Simulation summary

r²SCAN gives KCu<sub>4</sub>S<sub>3</sub> in #123 a color coordinate L* of 51, a color coordinate a* of -5, a b* of 3 and a colour coordinate C* (CIELAB) of 6.